At the r2SCAN+rVV10, against HSE06's band edges level, Ge on As's site in LiAl3As2Se2 (P-4m2) shows an acceptor transition level of the dopant relative to the valence-band maximum of 0.89 eV and a deepest defect energy level (above the VBM or below the CBM, whichever is closer) of 0.89 eV.

According to r2SCAN+rVV10, Cs7Zn12InSe16 (P1) has a shear modulus μ of 15 GPa and a tensile modulus of 39 GPa.